DFT results

## tetragonal RbKLi2Se2 (rubidium potassium lithium selenide) (space group P4mm, #99), +1.5% biaxial strain parallel to (110)
DFT (LDA) results
mean atomic volume: 24 Å³/atom

## hexagonal intermetallic Mg2ScZn6 (space group P6/mmm, #191)
r2SCAN+D3(BJ)-ATM results
average DOS within approximately ±0.2 eV of the Fermi level: 0.454 states/eV per atom

## orthorhombic intermetallic Ir6Zn3Al2Ga (space group Immm, #71), under +2.4% shear between [001] and [010]
SevenNet-l3i5 (machine-learned potential) results
elastic strain energy: 2.047 meV per atom
τ_shear: 1.969 GPa

## NiAs-type BaO (space group P63/mmc)
DFT-r2SCAN results
mean atomic volume: 21 Å³/atom

## rhombohedral ordered BaS0.25Se0.75 (space group R-3m, #166)
SevenNet-l3i5 (machine-learned potential) results
formation energy from the elements: -2.1 eV/atom

## hexagonal Ni3InSi2 (nickel indium silicide) (space group P6/mmm, #191)
AM05 results
mean atomic volume: 14 Å³/atom

## monoclinic Li2CdSiSe2STe (space group Cm, #8)
DFT-PBEsol results
incompressibility: 38 GPa

## trigonal Sn2Si (tin silicide) (space group P3m1, #156)
DFT-PBEsol results
mean atomic volume: 29 Å³/atom

## tetragonal Li3AsO4 (space group I-42m, #121)
GAM results
mean atomic volume: 11 Å³/atom

## monoclinic Zn4SSeTe2 (space group Cm, #8)
PET-OMat-S (machine-learned potential) results
incompressibility: 49 GPa

## monoclinic MgMn2HgTe4 (magnesium manganese mercury telluride) (space group Pm, #6)
rSCAN results
remark: not the ground state
largest atomic spin magnetic moment: 4.435 μB

## tetragonal Pt5AgSi (platinum silver silicide) (space group P4/mmm, #123)
r2SCAN+SOC results
formation energy from the elements: -0.3 eV/atom

## HfNb2Mo3N6 (space group P312)
DFT-PBEsol results
incompressibility: 341 GPa

## tetragonal Y4Ti4SiGe3 (space group I4mm, #107)
DFT-PBEsol results
mean atomic volume: 20 Å³/atom

## monoclinic Ta2O5 (tantalum oxide) (space group C2/m, #12)
HSE06+BSE results
excitation energy of the lowest-lying bright excitonic state: 3.614 eV
n_BSE(589 nm): 2.166
experiment: Ta2O5 (phase not stated): refractive index 2.28 (at 400 nm)

## monoclinic intermetallic Zr2Co2NiIr (space group C2/m, #12)
DFT-r2SCAN results
ρ: 10.65 g/cm3
mean NN distance: 2.593 Å
a: 8.426 Å
cell length b: 4.917 Å
unit-cell parameter c: 5.001 Å
conventional unit-cell parameter β: 124.0 deg